Simulation summary

crystal  space group  method  result
ZnGaPO  P3  r²SCAN+rVV10  volumetric mass density 4.84 g/cm³; formation energy ΔE<sub>cp</sub> relative to the most competing phases 95 meV per atom; cohesive energy per atom 3.80 eV/atom
YCF<sub>7</sub>  P-3  r²SCAN+rVV10  volumetric mass density 2.91 g/cm³; formation energy ΔE<sub>cp</sub> relative to the most competing phases 97 meV per atom; cohesive energy per atom 5.08 eV/atom
Ti3V2Co2B12  Immm  r²SCAN  volumetric mass density 5.33 g/cm³; cohesive energy per atom 6.46 eV/atom; total DOS at the Fermi energy 0.284 per eV per atom
indium tin sulfide In<sub>2</sub>Sn<sub>2</sub>S<sub>5</sub>  Pmc2<sub>1</sub>  r²SCAN+rVV10  volumetric mass density 4.89 g/cm³; formation energy ΔE<sub>cp</sub> relative to the most competing phases 9 meV per atom; cohesive energy per atom 3.72 eV/atom
barium manganese tantalum nitride BaMnTaN<sub>3</sub>  Pna2<sub>1</sub>  r²SCAN  volumetric mass density 7.11 g/cm³; formation energy ΔE<sub>cp</sub> relative to the most competing phases -6 meV per atom; cohesive energy per atom 5.72 eV/atom
Ti3CdC2  R-3m  r²SCAN  volumetric mass density 5.80 g/cm³; formation energy ΔE<sub>cp</sub> relative to the most competing phases 27 meV per atom; cohesive energy per atom 5.82 eV/atom; total DOS at the Fermi energy 0.43 per eV per atom
CoNb8Si2Te8  C2  r²SCAN+rVV10  volumetric mass density 6.61 g/cm³; formation energy ΔE<sub>cp</sub> relative to the most competing phases 45 meV per atom; cohesive energy per atom 5.30 eV/atom; total DOS at the Fermi energy 0.16 per eV per atom
scandium germanide Sc<sub>2</sub>Ge  I4/mmm  r²SCAN  volumetric mass density 4.34 g/cm³; formation energy ΔE<sub>cp</sub> relative to the most competing phases 60 meV per atom; cohesive energy per atom 4.74 eV/atom; total DOS at the Fermi energy 0.72 per eV per atom
intermetallic FeAu<sub>4</sub>  C2/m  r²SCAN  volumetric mass density 16.70 g/cm³; cohesive energy per atom 3.60 eV/atom; total DOS at the Fermi energy 0.466 per eV per atom
rhodium gold antimonide RhAu<sub>3</sub>Sb<sub>2</sub>  Pm  r²SCAN+rVV10  volumetric mass density 13.08 g/cm³; formation energy ΔE<sub>cp</sub> relative to the most competing phases 51 meV per atom; cohesive energy per atom 4.01 eV/atom; total DOS at the Fermi energy 0.28 per eV per atom
cobalt nickel boride Co<sub>3</sub>Ni<sub>4</sub>B<sub>3</sub>  P6<sub>3</sub>mc  PBEsol  volumetric mass density 8.33 g/cm³; formation energy ΔE<sub>cp</sub> relative to the most competing phases 54 meV per atom; total DOS at the Fermi energy 0.55 per eV per atom
AlPO<sub>3</sub>  R3  r²SCAN  volumetric mass density 2.21 g/cm³; cohesive energy per atom 5.59 eV/atom
LaBaSbO<sub>5</sub>  P2<sub>1</sub>/c  r²SCAN  volumetric mass density 6.49 g/cm³; formation energy ΔE<sub>cp</sub> relative to the most competing phases 71 meV per atom; cohesive energy per atom 5.54 eV/atom
lithium niobium oxide Li<sub>7</sub>Nb<sub>12</sub>O<sub>24</sub>  P-1  r²SCAN  volumetric mass density 5.49 g/cm³; formation energy ΔE<sub>cp</sub> relative to the most competing phases 75 meV per atom; cohesive energy per atom 6.23 eV/atom; total DOS at the Fermi energy 0.14 per eV per atom
Sc3MgSi  Cmce  r²SCAN  volumetric mass density 2.82 g/cm³; formation energy ΔE<sub>cp</sub> relative to the most competing phases 106 meV per atom; cohesive energy per atom 4.03 eV/atom; total DOS at the Fermi energy 0.85 per eV per atom
cobalt palladium zirconium oxide CoPdZrO<sub>6</sub>  Pc  r²SCAN+U  volumetric mass density 6.43 g/cm³; formation energy ΔE<sub>cp</sub> relative to the most competing phases 91 meV per atom; total DOS at the Fermi energy 0.09 per eV per atom